DFT results

* Li8SnSi in No. 83: the RPA on formation and cohesion (on r2SCAN's orbitals) cohesive energy in the random-phase approximation 2.23 eV atom⁻¹